Calculated properties

wurtzite BAs (P63mc) by DFT-HSE06 -> calculated band gap Eg 1.78 eV [expt.: BAs (zincblende, F-43m): band gap 1.82 eV]
Ca-Cd-Zn compound CaCd3Zn (I4mm) by DFT-HSE06 -> calculated band gap Eg 0.00 eV
Ir-Ni compound Ir2Ni (P-3m1), +2% axial strain in the [11-20] direction by rMS-RPBEl -> DOS within ~0.2 eV of EF 1.095 states/eV per atom, avg. Fermi velocity vF 4.389 10⁵ m/s, spin polarization around the Fermi energy -12.34 %, highest spin moment of any atom 0.370 μB
Sc-Zr-Ru-Pt compound ScZrRuPt (F-43m) by DFT-r2SCAN -> lattice parameter along the a axis 6.540 Å, crystallographic density Dx 10.27 g/cm^3, mean nearest-neighbour distance 2.832 Å, shortest bond length from Ru to its first coordination sphere 2.832 Å, longest center-to-vertex distance in the Ru coordination polyhedron 2.832 Å
barium gold silicide (BaAu3Si) (Pm-3m) by OFR2 -> volume 23.8 Å³ per atom
LiIO3 (P63), +1.6% biaxial strain in the (0001) plane by DFT-r2SCAN (remark: without LO-TO splitting) -> maximum zone-center phonon frequency (no LO-TO splitting) 812 cm-1 [expt.: unstrained LiIO3 (P63): highest zone-centre phonon 848 cm⁻¹ (single crystal, E1 polar mode, Raman)]
ordered Mg0.75Cd0.25S (P-43m) by r2SCAN+D4 -> highest Γ-point phonon frequency of the simulation cell 346.3 cm-1, energy of mixing ΔE_mix (reference states: MgS and CdS, both in space group F-43m) 0.101 meV atom⁻¹
ordered ZrS0.5Se0.5Te (P3m1), at a pressure of 0.5 GPa by HSE06+D3(BJ) -> DOS within ~0.2 eV of EF 0.123 states/eV per atom
Lu2NiZn (Fm-3m) by DFT-PBEsol -> bulk elastic modulus 90 GPa
indium nickel silicide (InNi2Si2) (I4/mmm) by DFT-PBEsol -> DOS within ~0.2 eV of EF 0.472 states/eV per atom, elastic stiffness coefficient c11 165.1 GPa, elastic stiffness coefficient c12 96.50 GPa, elastic stiffness coefficient c13 112.2 GPa, elastic stiffness coefficient c33 181.7 GPa, elastic stiffness coefficient c44 -6.94 GPa
Sc-Nb-Zn compound Sc2NbZn (P4/mmm), -1.2% equibiaxial strain in (100) by TPSS -> DOS within ~0.2 eV of EF 0.862 states/eV per atom, avg. Fermi velocity vF 3.041 10⁵ m/s
cobalt aluminum silicide (Co2AlSi2) (P-3m1), +1.5% equibiaxial strain in (10-10) by DFT (LDA) -> DOS within ~0.2 eV of EF 0.293 states/eV per atom
iron zinc germanide (Fe2Zn2Ge) (P-3m1) by LAK -> net magnetization 0.98 μB/atom
In2CH2 (P-3m1) by DFT-r2SCAN -> volume 17.4 Å³ per atom
magnesium zinc oxide (Mg2ZnO3) (I4/mmm), -2.4% axial strain in the [110] direction by DFT-r2SCAN -> lattice parameter along the a axis 2.965 Å, cell parameter along the c axis 12.75 Å, crystallographic density Dx 4.802 g/cm^3, mean nearest-neighbour distance 2.063 Å, shortest bond length from Zn to its first coordination sphere 2.063 Å, longest center-to-vertex distance in the Zn coordination polyhedron 2.149 Å
CrNi5 (Cmmm), on the lattice of WNi5 by OFR2 -> net magnetization 0.67 μB/atom
rubidium thallium indium chloride (RbTlIn2Cl4) (P2/m) by PET-OMAD-S (machine-learned potential) -> VRH shear modulus G 5.95 GPa, E_VRH 16.35 GPa, Poisson's ratio (Hill) 0.375, longitudinal wave speed cL in a polycrystal 2.638 km s⁻¹, polycrystalline transverse sound velocity 1.179 km s⁻¹, Debye temperature from elastic constants 124.6 K
zinc iridium fluoride (ZnIrF6) (R-3) by DFT-PBEsol -> E_form -1.75 eV/atom
W-Ru-Zn compound WRu2Zn (Fm-3m), at a pressure of 10 GPa by vdW-DF-cx -> lowest zone-centre optic mode frequency (negative when imaginary) 155.9 cm-1
TaCuGe2 (P4/mmm) by DFT (LDA) -> lowest zone-centre optic mode frequency (negative when imaginary) 109.5 cm-1
Ti-Rh compound Ti2Rh (I4/mmm) by AM05 (remark: doubtful: the average over energy may be far from the value at the Fermi level itself, and can even change the other way) -> DOS within ~0.2 eV of EF 0.483 states/eV per atom
Zn-Ti-Ir-Ga compound ZnTiIrGa (F-43m) by DFT-PBEsol -> crystallographic density Dx 11.01 g/cm^3, mean nearest-neighbour distance 2.639 Å, lattice parameter along the a axis 6.094 Å, average nearest-neighbor distance at the 8-coordinate Zn site 2.639 Å
Pt-Rh compound PtRh (R-3m) by DFT (LDA) -> lowest zone-centre optic mode frequency (negative when imaginary) 127.7 cm-1
Sr2CrO2Cl2 (I4/mmm) by DFT-r2SCAN (remark: not the ground state; without LO-TO splitting) -> maximum zone-center phonon frequency (no LO-TO splitting) 536 cm-1
cesium lead bromide (CsPbBr3) (R-3c), +1.5% equibiaxial strain in (0001) by DFT-PBEsol -> strain energy per atom 1.614 meV atom⁻¹, ⟨σ∥⟩ (tension positive) 0.442 GPa
ordered Ba0.5Sr0.5RhCoAs2 (C222) by DFT-PBEsol -> DOS within ~0.4 eV of EF 0.739 states/eV per atom, VRH shear modulus G 39.99 GPa, E_VRH 103.7 GPa, highest Γ-point phonon frequency of the simulation cell 281.2 cm-1, energy of mixing ΔE_mix (reference states: SrRhCoAs2 and BaRhCoAs2, both in space group I-4m2) 5.325 meV atom⁻¹, Poisson's ratio (Hill) 0.297
BAl4Sb5 (I-4) by DFT-r2SCAN (remark: doubtful) -> average electron effective mass 0.31 m0
Nb-Ti-Ni compound Nb2TiNi (P4mm) by MACE-MPA-0 (machine-learned potential) -> E_form -0.09 eV/atom
strontium magnesium oxide (Sr2Mg3O5) (Immm), +1.6% uniaxial deformation along [001], cell otherwise fixed by AK13 -> average high-frequency dielectric constant 3.201, n∞ (orientational average) 1.789
thallium tantalum telluride (Tl3TaTe4) (I-43m) by DFT-PBEsol -> Poisson's ratio (Hill) 0.376, longitudinal wave speed cL in a polycrystal 1.931 km s⁻¹, polycrystalline transverse sound velocity 0.860 km s⁻¹, Debye temperature from elastic constants 88.97 K
B4N3P (P3m1) by DFT-PBEsol -> crystallographic density Dx 3.385 g/cm^3, mean nearest-neighbour distance 1.606 Å, lattice parameter along the a axis 2.687 Å, cell parameter along the c axis 9.120 Å, d_avg (B site to first-shell neighbours) 1.617 Å
Ba-Hg-Zn-Ga compound BaHgZn2Ga (Imm2), at a pressure of 2 GPa by DFT-HSE06 -> lowest zone-centre optic mode frequency (negative when imaginary) 47.00 cm-1